Calculated properties

crystal	space group	case	method	result
hcp Cu	P63/mmc	-	PBEsol	in-plane ρλ product 6.505 10⁻¹⁶ Ω m²; c-axis resistivity scaling figure of merit (ρ_0λ) 6.637 10⁻¹⁶ Ω m²
tetragonal InMo₃	P4/mmm	-	r2SCAN	in-plane ρλ product 14.16 10⁻¹⁶ Ω m²; c-axis resistivity scaling figure of merit (ρ_0λ) 17.82 10⁻¹⁶ Ω m²
hexagonal GaPtSc	P-6m2	-	r2SCAN	in-plane ρλ product 16.30 10⁻¹⁶ Ω m²; c-axis resistivity scaling figure of merit (ρ_0λ) 9.921 10⁻¹⁶ Ω m²
tetragonal AgO	P4₂/mmc	-	BLYP	in-plane ρλ product 23.03 10⁻¹⁶ Ω m²; c-axis resistivity scaling figure of merit (ρ_0λ) 13.50 10⁻¹⁶ Ω m²
hexagonal Cd₂Y	P6/mmm	-	AM05	in-plane ρλ product 14.92 10⁻¹⁶ Ω m²; c-axis resistivity scaling figure of merit (ρ_0λ) 7.487 10⁻¹⁶ Ω m²
TiIn	P4/mmm	on the lattice of TiAl	optB88-vdW	in-plane ρλ product 9.212 10⁻¹⁶ Ω m²; c-axis resistivity scaling figure of merit (ρ_0λ) 15.17 10⁻¹⁶ Ω m²
Sr2Ir3Au	R-3m	-	PBEsol	in-plane ρλ product 12.16 10⁻¹⁶ Ω m²; c-axis resistivity scaling figure of merit (ρ_0λ) 19.48 10⁻¹⁶ Ω m²; VRH Poisson's ratio 0.332; v_L (polycrystal) 4.006 km/s; v_t (polycrystal) 2.008 km/s; θ_D from elastic constants 250.5 K
hexagonal Be₂Ti	P6/mmm	-	PBEsol	in-plane ρλ product 10.00 10⁻¹⁶ Ω m²; c-axis resistivity scaling figure of merit (ρ_0λ) 7.257 10⁻¹⁶ Ω m²
hexagonal PdS₂Ta	P-6m2	using the VPdS₂ cell parameters	PBEsol	in-plane ρλ product 15.38 10⁻¹⁶ Ω m²; c-axis resistivity scaling figure of merit (ρ_0λ) 17.42 10⁻¹⁶ Ω m²
WC-type BRu	-	-	MS2	in-plane ρλ product 8.158 10⁻¹⁶ Ω m²; c-axis resistivity scaling figure of merit (ρ_0λ) 25.37 10⁻¹⁶ Ω m²
PdTeSe	P3m1	-	r2SCAN	in-plane ρλ product 15.10 10⁻¹⁶ Ω m²; c-axis resistivity scaling figure of merit (ρ_0λ) 17.83 10⁻¹⁶ Ω m²
tetragonal CaGePd₃	P4mm	-	PBEsol	in-plane ρλ product 22.15 10⁻¹⁶ Ω m²; c-axis resistivity scaling figure of merit (ρ_0λ) 15.27 10⁻¹⁶ Ω m²; VRH Poisson's ratio 0.336; v_L (polycrystal) 4.585 km/s; v_t (polycrystal) 2.280 km/s; θ_D from elastic constants 289.9 K
tetragonal GaInTi₂	P4/mmm	-	PBEsol	in-plane ρλ product 9.172 10⁻¹⁶ Ω m²; c-axis resistivity scaling figure of merit (ρ_0λ) 38.30 10⁻¹⁶ Ω m²
rhombohedral AlAs₂Ga	R-3m	-	SOGGA	in-plane ρλ product 9.434 10⁻¹⁶ Ω m²; c-axis resistivity scaling figure of merit (ρ_0λ) 8.264 10⁻¹⁶ Ω m²
trigonal CuSe₂Zr	P-3m1	-	r2SCAN	in-plane ρλ product 11.44 10⁻¹⁶ Ω m²; c-axis resistivity scaling figure of merit (ρ_0λ) 94.57 10⁻¹⁶ Ω m²
rhombohedral Cu₂LaNi	R-3m	using the SrNiCu₂ cell parameters	r2SCAN	in-plane ρλ product 11.45 10⁻¹⁶ Ω m²; c-axis resistivity scaling figure of merit (ρ_0λ) 17.02 10⁻¹⁶ Ω m²
rhombohedral NPdZr₂	R3m	using the Ti₂PdN cell parameters	r2SCAN	in-plane ρλ product 11.60 10⁻¹⁶ Ω m²; c-axis resistivity scaling figure of merit (ρ_0λ) 59.06 10⁻¹⁶ Ω m²
tetragonal Ge₂NbTiY₂	P-4m2	using the Sc₂TiNbGe₂ cell parameters	PBEsol	in-plane ρλ product 13.17 10⁻¹⁶ Ω m²; c-axis resistivity scaling figure of merit (ρ_0λ) 30.64 10⁻¹⁶ Ω m²
SrAg2GeP	I4mm	-	PBEsol	in-plane ρλ product 21.25 10⁻¹⁶ Ω m²; c-axis resistivity scaling figure of merit (ρ_0λ) 23.34 10⁻¹⁶ Ω m²; VRH Poisson's ratio 0.282; v_L (polycrystal) 4.333 km/s; v_t (polycrystal) 2.389 km/s; θ_D from elastic constants 291.9 K
rhombohedral PtSrZn₂	R-3m	-	r2SCAN	in-plane ρλ product 10.63 10⁻¹⁶ Ω m²; c-axis resistivity scaling figure of merit (ρ_0λ) 39.38 10⁻¹⁶ Ω m²
BaMg2CdGa	I4mm	-	PBEsol	in-plane ρλ product 17.94 10⁻¹⁶ Ω m²; c-axis resistivity scaling figure of merit (ρ_0λ) 15.74 10⁻¹⁶ Ω m²; VRH Poisson's ratio 0.281; v_L (polycrystal) 3.718 km/s; v_t (polycrystal) 2.052 km/s; θ_D from elastic constants 227.8 K
D022 TaPt3	I4/mmm	-	r2SCAN	in-plane ρλ product 16.61 10⁻¹⁶ Ω m²; c-axis resistivity scaling figure of merit (ρ_0λ) 12.33 10⁻¹⁶ Ω m²
tetragonal CdHfScZn	P4mm	-	r2SCAN	in-plane ρλ product 17.16 10⁻¹⁶ Ω m²; c-axis resistivity scaling figure of merit (ρ_0λ) 19.32 10⁻¹⁶ Ω m²
tetragonal CaMgZn	I4mm	using the CaMgCu cell parameters	PBEsol	in-plane ρλ product 12.55 10⁻¹⁶ Ω m²; c-axis resistivity scaling figure of merit (ρ_0λ) 10.99 10⁻¹⁶ Ω m²